First-principles data

Q: What does PBE give for ordered Ge0.2Si0.8 in R-3m?
A: The calculated band gap is 0.56 eV.
When Ge0.2Si0.8 (alloy, amorphous) is measured, the optical gap is 1.62 eV (film, hydrogenated (a-Si1-xGex:H), glow discharge).

Task: estimate the MACE-MPA-0 (machine-learned potential) result for AlN6Sc5 in R3 (remark: doubtful).
Answer: lowest optical phonon at the zone centre (negative if imaginary) 98.47 cm⁻¹

Task: estimate the PET-OMat-S (machine-learned potential) result for Ag2BiInSb2 in R3m.
Answer: formation energy 0.07 eV per atom

Q: What does PBE give for KLaO3Pd in C2/m (under biaxial strain of +0.8% in the (010) plane)?
A: The lattice constant a is 13.61 Å, the lattice constant b is 3.990 Å, the lattice constant c is 7.687 Å, the density is 5.486 g/cm³, the mean distance to the nearest neighbour is 2.227 Å and the shortest distance from Pd to its first shell of neighbours is 2.015 Å.